Within r²SCAN+D4, trigonal PtSeS in P3m1, No. 156 is found to have a theoretical density of 8.43 g/cm³ and a signed distance to the hull of all other phases (positive above) of 11 meV/atom.
orthorhombic Cu3Mn3O8 in Imm2, No. 44 was studied in r²SCAN+U, where its theoretical density equals 5.52 g/cm³, its signed distance to the hull of all other phases (positive above) equals 30 meV/atom and its Fermi-level density of states equals 0.29 per eV per atom.
Cr2GeC MAX phase was studied in r²SCAN, where its theoretical density equals 6.57 g/cm³, its signed distance to the hull of all other phases (positive above) equals -28 meV/atom, its E_coh equals 4.66 eV per atom and its Fermi-level density of states equals 0.71 per eV per atom. As measured, it has a density of 6.9 g/cm³ (211 MAX phase).
titanite-type NaFe(AsO4)F was studied in r²SCAN+U, where its theoretical density equals 4.05 g/cm³ and its signed distance to the hull of all other phases (positive above) equals -41 meV/atom.
orthorhombic CaVO3 in Pnma, No. 62 was studied in r²SCAN+U, where its theoretical density equals 4.28 g/cm³ and its signed distance to the hull of all other phases (positive above) equals -6 meV/atom. When it is measured, the density is 4.291 g/cm³ (perovskite type, X-ray cell volume).
monoclinic Tl2HfSnSe4 in C2/c, No. 15 was studied in r²SCAN+rVV10, where its theoretical density equals 7.74 g/cm³, its signed distance to the hull of all other phases (positive above) equals -4 meV/atom and its E_coh equals 4.10 eV per atom.
Within r²SCAN, CaFeAs2 in P4/nmm is found to have a theoretical density of 5.11 g/cm³ and an E_coh of 3.84 eV per atom.
tetragonal RbCu2As4 in P42/mmc, No. 131 was studied in r²SCAN+rVV10, where its theoretical density equals 5.34 g/cm³, its signed distance to the hull of all other phases (positive above) equals 140 meV/atom, its E_coh equals 3.14 eV per atom and its Fermi-level density of states equals 0.36 per eV per atom.
Within r²SCAN, CsIn5S8 in C2/m is found to have a theoretical density of 4.68 g/cm³, a signed distance to the hull of all other phases (positive above) of 1 meV/atom and an E_coh of 3.49 eV per atom.
tetragonal NH4ClO2 in P-421m, No. 113 was studied in r²SCAN+D4, where its theoretical density equals 1.96 g/cm³ and its signed distance to the hull of all other phases (positive above) equals 452 meV/atom.
Within r²SCAN, AcCuSn in I41md is found to have a theoretical density of 8.28 g/cm³, an E_coh of 4.15 eV per atom and a Fermi-level density of states of 0.718 per eV per atom.
orthorhombic LuO(OH) in Pmn21, No. 31 was studied in r²SCAN+rVV10, where its theoretical density equals 8.03 g/cm³ and its E_coh equals 6.02 eV per atom.